Calculated properties

crystal	space group	method	result
triclinic cesium copper plutonium oxide Cs₂CuPu₃O₁₂	P1̄, triclinic	r2SCAN+U	electrons per atom (filled shells, Pu 5f) 4.8; band centre from the valence band top (filled shells, Pu 5f) -2.32 eV; electrons per atom (filled shells, O 2p) 4.5; band centre from the valence band top (filled shells, O 2p) -2.89 eV
monoclinic lithium scandium titanium selenide Li₃ScTi₂Se₆	C2/m, monoclinic	DFT-r2SCAN	electrons per atom (filled shells, Sc 3d) 1.7; electrons per atom (filled shells, Ti 3d) 2.7; band centre from the Fermi level (filled shells, Ti 3d) -2.62 eV; electrons per atom (filled shells, Se 4p) 4.9; band centre from the Fermi level (filled shells, Se 4p) -3.55 eV
Cs2KMoCl6	Fm-3m	r2SCAN+U+rVV10	electrons per atom (filled shells, Cl 3p) 5.6; band centre from the valence band top (filled shells, Cl 3p) -2.04 eV
rhombohedral La₈As₃NSe₄	R3̄m, rhombohedral	r2SCAN+rVV10	electrons per atom (filled shells, La 5d) 1.9; band centre from the Fermi level (filled shells, La 5d) -2.85 eV; electrons per atom (filled shells, La 4f) 0.2; band centre from the Fermi level (filled shells, La 4f) -2.34 eV; electrons per atom (filled shells, As 4s) 1.4; band centre from the Fermi level (filled shells, As 4s) -10.54 eV
monoclinic Sr₂Cu₂Ga₃ intermetallic	C2/m, monoclinic	DFT-r2SCAN	electrons per atom (filled shells, Cu 3d) 9.8; band centre from the Fermi level (filled shells, Cu 3d) -3.19 eV; electrons per atom (filled shells, Ga 4s) 1.3; band centre from the Fermi level (filled shells, Ga 4s) -6.52 eV; electrons per atom (filled shells, Ga 4p) 2.8; band centre from the Fermi level (filled shells, Ga 4p) -2.55 eV
cubic VFeIrZn intermetallic	F4̄3m, cubic	DFT-r2SCAN	electrons per atom (filled shells, V 3d) 4.0; band centre from the Fermi level (filled shells, V 3d) -2.34 eV; electrons per atom (filled shells, Fe 3d) 6.8; band centre from the Fermi level (filled shells, Fe 3d) -2.52 eV; electrons per atom (filled shells, Ir 5d) 8.1; band centre from the Fermi level (filled shells, Ir 5d) -3.50 eV
monoclinic HfZr₂Ni₃PdAs₄	Pm, monoclinic	DFT-r2SCAN	electrons per atom (filled shells, Hf 5d) 3.1; band centre from the Fermi level (filled shells, Hf 5d) -3.32 eV; electrons per atom (filled shells, Zr 4d) 3.2; band centre from the Fermi level (filled shells, Zr 4d) -3.06 eV; electrons per atom (filled shells, Ni 3d) 8.9; band centre from the Fermi level (filled shells, Ni 3d) -2.24 eV
tetragonal YbRh₂SiP	I4mm, tetragonal	DFT-r2SCAN	electrons per atom (filled shells, Yb 5d) 2.0; electrons per atom (filled shells, Yb 4f) 13.7; band centre from the Fermi level (filled shells, Yb 4f) -0.39 eV; electrons per atom (filled shells, Rh 4d) 8.3; band centre from the Fermi level (filled shells, Rh 4d) -3.49 eV; electrons per atom (filled shells, Si 3p) 2.6
orthorhombic Cr₅Rh₆Ga intermetallic	Immm, orthorhombic	DFT-r2SCAN	electrons per atom (filled shells, Ga 4p) 2.3; band centre from the Fermi level (filled shells, Ga 4p) -3.73 eV
KSrVO4	Pnma	DFT-r2SCAN	electrons per atom (filled shells, K 3p) 6.0; band centre from the valence band top (filled shells, K 3p) -11.42 eV; electrons per atom (filled shells, V 3d) 3.0; band centre from the valence band top (filled shells, V 3d) -2.71 eV; electrons per atom (filled shells, O 2p) 5.0; band centre from the valence band top (filled shells, O 2p) -1.63 eV
pyrochlore Mn₂In₂O₇	-	r2SCAN+U	electrons per atom (filled shells, Mn 3d) 4.7; band centre from the valence band top (filled shells, Mn 3d) -3.75 eV; electrons per atom (filled shells, In 5s) 0.5; band centre from the valence band top (filled shells, In 5s) -5.28 eV; electrons per atom (filled shells, In 5p) 0.7; band centre from the valence band top (filled shells, In 5p) -3.64 eV
orthorhombic calcium lanthanum iron oxide CaLa₂Fe₃O₉	Pnma, orthorhombic	r2SCAN+U	electrons per atom (filled shells, O 2p) 5.0; band centre from the valence band top (filled shells, O 2p) -2.72 eV
Li2NiGe3O8	P4332	r2SCAN+U	electrons per atom (filled shells, Ni 3d) 8.2; band centre from the valence band top (filled shells, Ni 3d) -2.25 eV; electrons per atom (filled shells, Ge 4s) 0.6; band centre from the valence band top (filled shells, Ge 4s) -7.77 eV; electrons per atom (filled shells, Ge 4p) 0.9; band centre from the valence band top (filled shells, Ge 4p) -4.84 eV
monoclinic hafnium nickel phosphide Hf₃Ni₇P₄	C2/m, monoclinic	DFT-r2SCAN	electrons per atom (filled shells, Hf 5d) 3.3; band centre from the Fermi level (filled shells, Hf 5d) -3.62 eV; electrons per atom (filled shells, Ni 3d) 8.8; band centre from the Fermi level (filled shells, Ni 3d) -2.52 eV; electrons per atom (filled shells, P 3p) 3.9; band centre from the Fermi level (filled shells, P 3p) -5.53 eV
rhombohedral barium calcium selenide BaCaSe₂	R3̄m, rhombohedral	r2SCAN+rVV10	electrons per atom (filled shells, Ba 5p) 6.0; band centre from the valence band top (filled shells, Ba 5p) -12.08 eV; electrons per atom (filled shells, Se 4p) 5.4; band centre from the valence band top (filled shells, Se 4p) -1.21 eV
triclinic C₈H₁₂CuN₆O₄	P1̄, triclinic	r2SCAN+rVV10	electrons per atom (filled shells, N 2p) 3.1; band centre from the valence band top (filled shells, N 2p) -5.95 eV; electrons per atom (filled shells, H 1s) 0.7; band centre from the valence band top (filled shells, H 1s) -6.78 eV